Calculated properties

crystal & symmetry & theory & calculated E$_{gap}$ [eV] \\
\hline
Rb2TiCl2I4 & C2/m & hybrid DFT (HSE06) & 2.03 \\